Computed values

tetragonal Cs3InH6 in I4/m by r2SCAN -> average volume per atom 21.3 Å^3/atom
ZnBe2N2 in I4/mmm by HSE06 -> average volume per atom 10.1 Å^3/atom
hexagonal TlBeF3 in P-62m by r²SCAN+rVV10 -> average volume per atom 16.2 Å^3/atom
monoclinic NiHfTa2O8 in P2 by PBE -> maximum on-site magnetic moment 1.58 μ_B, magnetic energy difference ΔE = E_other − E_FM (lowest-energy other order) -3 meV per magnetic atom
monoclinic YInCl4 in C2/c by r²SCAN+rVV10 -> ΔH_f -2.13 eV/atom
triclinic Rb3NiO2(CO3) in P-1 by r²SCAN+U -> volumetric mass density 3.61 g cm⁻³, energy above the convex hull of competing phases 41 meV per atom
Hg2Au4SeS3 in P21 by HSE06 -> calculated E_g (direct) 1.95 eV
rhombohedral NaAlPCl7 in R3 by PBE -> average volume per atom 34.9 Å^3/atom
Nowotny–Juza lithium zinc arsenide by HSEsol -> ΔH_f -0.62 eV/atom
CeIrPb in P-62m by r2SCAN -> maximum on-site magnetic moment 0.84 μ_B, magnetisation μ_0M 0.00 T, absolute spin polarisation at the Fermi level 0.0 %
NpPt2Si2 in I4/mmm by r2SCAN -> maximum on-site magnetic moment 3.72 μ_B, magnetisation μ_0M 0.00 T, absolute spin polarisation at the Fermi level 0.0 %, magnetic energy difference ΔE = E_other − E_FM (lowest-energy other order) -160 meV per magnetic atom
monoclinic RbNiO2 in C2/m by HSE06 -> calculated E_g (direct) 3.11 eV